First-principles data

Task: estimate the r2SCAN meta-GGA result for the scandium iridium gallium silicide Sc3IrGa3Si2 (space group No. 189).
Answer: elastic constant C11 203 GPa, elastic constant C12 65.0 GPa, elastic constant C13 79.2 GPa, elastic constant C33 225 GPa and elastic constant C44 97.9 GPa